crystal, symmetry, system, functional, remark, surface energy [J/m²]
(100) SnPd surface, "Pnma, orthorhombic", 9.3 Å film, MACE-MPA-0 (machine-learned potential), -, 1.07
Zn5Se2Te3, R3m, "(11-20) surface, 4.2 Å film", GGA-PBE, doubtful: it includes the strain energy of another functional's geometry, 0.16
TaNbO5, P21/m, "(010) surface, 9.6 Å film", GGA-PBE, -, 0.70
(11-20) ilmenite-type LiAsO3 surface, "R-3, rhombohedral", 7.2 Å film, LDA, -, 1.29